Computed values

r2SCAN predicts that monoclinic Ni3Bi2Se2 (space group C2/m) has a density of 9.15 g/cm³, an energy relative to the most stable decomposition products of -23 meV atom⁻¹, a cohesive energy (E_coh) of 3.60 eV atom⁻¹ and a DOS at the Fermi level of 0.31 per eV per atom. When it is measured, the density is 9.21 g/cm³ (Bi2Ni3S2 type (parkerite), single crystal, X-ray density, X-ray diffraction).
rev-vdW-DF2 gives tetragonal Th2Pd (space group I4/mcm) a density of 12.04 g/cm³, an energy relative to the most stable decomposition products of -7 meV atom⁻¹ and a DOS at the Fermi level of 1.17 per eV per atom.